RPBE//r2SCAN+rVV10 run on TiO2 (rutile, P4₂/mnm, clean (110) surface), reaction Ti* + ZrCl4(g) → [1 Zr in Ti's place]* + TiCl4(g) at a top Ti atom (originally bonded to 5 O), surface unit cell of 1.15 nm² (remark: not checked against measurements; sensitive to the slab's thickness) finished: calculated reaction energy of the conversion reaction = 0.37 eV
rev-vdW-DF2//r2SCAN+rVV10 run on bare a-HfO2 slab, reaction Hf* + TiCl4(g) → [1 Ti in Hf's place]* + HfCl4(g) at a top Hf atom (originally bonded to 5 O), surface unit cell of 1.19 nm² (remark: not checked against measurements; one patch of a glass that a learned potential made) finished: calculated reaction energy of the conversion reaction = 0.36 eV
ωB97M-V//r2SCAN+rVV10 run on bare NiO(100), reaction Ni* + BBr3(g) → [1 B in Ni's place, with 1 Br adsorbed]* + NiBr2(g) at a top Ni atom (originally bonded to 5 O), 1.38 nm² cell (remark: not checked against measurements) finished: calculated reaction energy of the conversion reaction = -0.55 eV
ωB97M-V//r2SCAN+rVV10 run on pristine wurtzite ZnO(10-10), reaction Zn* + GaCl3(g) → [1 Ga in Zn's place, with 1 Cl adsorbed]* + ZnCl2(g) at a top Zn atom (originally bonded to 3 O), surface unit cell of 1.34 nm² (remark: not checked against measurements) finished: calculated reaction energy of the conversion reaction = -1.48 eV
ωB97M-V//r2SCAN+rVV10 run on β-Ga2O3 (010), clean surface, reaction Ga* + NbF5(g) → [1 Nb in Ga's place, with 2 F adsorbed]* + GaF3(g) at a top Ga atom (originally bonded to 3 O), surface unit cell of 1.37 nm² (remark: not checked against measurements; the surface is metastable, as it has a lower form) finished: calculated reaction energy of the conversion reaction = -2.03 eV
RPBE//r2SCAN+rVV10 run on bare CuO(111), reaction Cu* + BCl3(g) → [1 B in Cu's place, with 1 Cl adsorbed]* + CuCl2(g) at a top Cu atom (originally bonded to 3 O), 1.39 nm² cell (remark: not checked against measurements; its electronic state is in doubt; r2SCAN+rVV10 distorts this crystal's cell) finished: calculated reaction energy of the conversion reaction = -1.31 eV
HSE06-D3(BJ)//r2SCAN+rVV10 run on clean In2O3(111) slab with the bixbyite structure, reaction In* + 2 Zn(CH3)2(g) → [2 Zn in In's place, with 1 CH3 adsorbed]* + In(CH3)3(g) at a top In atom (originally bonded to 5 O), surface unit cell of 1.78 nm² (remark: not checked against measurements; a state may be metastable) finished: calculated reaction energy of the conversion reaction = -0.51 eV
r2SCAN+rVV10 run on pristine α-Al2O3(0001), reaction Al* + SiBr4(g) → [1 Si in Al's place, with 1 Br adsorbed]* + AlBr3(g) at a top Al atom (originally bonded to 3 O), surface unit cell of 1.37 nm² (remark: not checked against measurements) finished: calculated reaction energy of the conversion reaction = -1.90 eV
r2SCAN+rVV10 run on bare Cr2O3(01-12), reaction Cr* + TiCl4(g) → [1 Ti in Cr's place, with 1 Cl adsorbed]* + CrCl3(g) at a top Cr atom (originally bonded to 5 O), 1.32 nm² cell (remark: not checked against measurements) finished: calculated reaction energy of the conversion reaction = 0.04 eV
HSE06-D3(BJ)//r2SCAN+rVV10 run on clean MgO(100) surface, reaction Mg* + SiF4(g) → [1 Si in Mg's place, with 2 F adsorbed]* + MgF2(g) at a top Mg atom (originally bonded to 5 O), surface unit cell of 1.41 nm² (remark: not checked against measurements) finished: calculated reaction energy of the conversion reaction = 2.48 eV
ωB97M-V//r2SCAN+rVV10 run on bare CaO(100), reaction Ca* + SiCl4(g) → [1 Si in Ca's place, with 2 Cl adsorbed]* + CaCl2(g) at a top Ca atom (originally bonded to 5 O), 1.37 nm² cell (remark: not checked against measurements) finished: calculated reaction energy of the conversion reaction = -2.97 eV
rev-vdW-DF2//r2SCAN+rVV10 run on clean CoO(100) surface, reaction Co* + AlCl3(g) → [1 Al in Co's place, with 1 Cl adsorbed]* + CoCl2(g) at a top Co atom (originally bonded to 5 O), surface unit cell of 1.42 nm² (remark: not checked against measurements; its electronic state is in doubt) finished: calculated reaction energy of the conversion reaction = -1.21 eV
ωB97M-V//r2SCAN+rVV10 run on clean Y2O3(111) slab with the bixbyite structure, reaction Y* + BCl3(g) → [1 B in Y's place]* + YCl3(g) at a top Y atom (originally bonded to 5 O), surface unit cell of 1.94 nm² (remark: not checked against measurements) finished: calculated reaction energy of the conversion reaction = 0.87 eV
ωB97M-V//r2SCAN+rVV10 run on SnO2 (rutile, P4₂/mnm, clean (110) surface), reaction Sn* + TiCl4(g) → [1 Ti in Sn's place]* + SnCl4(g) at a top Sn atom (originally bonded to 5 O), surface unit cell of 1.29 nm² (remark: not checked against measurements; sensitive to the slab's thickness) finished: calculated reaction energy of the conversion reaction = -0.80 eV
RPBE//r2SCAN+rVV10 run on bare Cu2O(111), reaction Cu* + NbF5(g) → [1 Nb in Cu's place, with 4 F adsorbed]* + CuF(g) at a top Cu atom (originally bonded to 1 O), 1.24 nm² cell (remark: not checked against measurements; another spin state is close in energy; its electronic state is in doubt; the new atom lies far from the old one's site) finished: calculated reaction energy of the conversion reaction = 1.57 eV
RPBE//r2SCAN+rVV10 run on adsorbate-free hexagonal La2O3(0001) surface, reaction La* + SiCl4(g) → [1 Si in La's place, with 1 Cl adsorbed]* + LaCl3(g) at a top La atom (originally bonded to 6 O), surface unit cell of 1.20 nm² (remark: not checked against measurements) finished: calculated reaction energy of the conversion reaction = -1.40 eV